Calculations on Sn at the In position in Pt8In2P (space group Cmmm) (substituted fraction x = 1/6) with DFT (PBEsol) yield a substitution energy of -0.10 eV. Calculations on Rh at the Si position in tantalum disilicide (TaSi2) (space group P3_112) (substituted fraction x = 1/18) with DFT (PBEsol) yield a substitution energy of 1.06 eV. With MACE-MPA-0 (machine-learned potential), we obtain for Mg at the Ag position (next to 8 Ag and 4 Ga) in Ag6GaAl (space group P4/mmm) (substituted fraction x = 1/24) a substitution energy of -0.54 eV. Calculations on P at the S position (site 3 of 4) in HgZn3S4 (space group Pm) (substituted fraction x = 1/16) with DFT (PBEsol) yield a substitution energy of 2.31 eV. Calculations on Bi at the Ge position in α-quartz germania (space group P3_121) (substituted fraction x = 1/9) with optB88-vdW (remark: doubtful: it includes the strain energy of another functional's geometry) yield a substitution energy of 3.22 eV. Calculations on Pt at the Ag position in Ag4Zn (space group C2/m) (substituted fraction x = 1/24) with DFT (PBEsol) yield a substitution energy of -0.35 eV. With DFT (r2SCAN), we obtain for Nb at the Hf position in Hf2Ge (space group I4/mcm) (substituted fraction x = 1/16) a substitution energy of 0.33 eV. With optB88-vdW, we obtain for K at the Ta position in WC-type tantalum nitride (substituted fraction x = 1/18) (remark: doubtful: it includes the strain energy of another functional's geometry) a substitution energy of 6.84 eV. With DFT (PBEsol), we obtain for Br at the Se position (next to 2 Cu and 2 Ge) in orthorhombic copper germanium selenide (space group Imm2) (substituted fraction x = 1/15) (remark: doubtful: it relaxed to a cell whose proportions differ from the given one's by over 8%) a substitution energy of 0.50 eV. With BEEF-vdW, we obtain for Au at the Pd position in MgPd2Ag (space group P4/mmm) (substituted fraction x = 1/16) a substitution energy of 0.03 eV. Calculations on Zn at the Al position (12-fold site) in G-phase Ti6Ni7Al16 (substituted fraction x = 1/16) with r²SCAN+rVV10 yield a substitution energy of 0.57 eV. Calculations on Si at the Al position (site 2 of 2) in Zr8Al4CN3 (space group P-3m1) (substituted fraction x = 1/12) with rev-vdW-DF2 (remark: doubtful: it includes the strain energy of another functional's geometry) yield a substitution energy of -0.19 eV.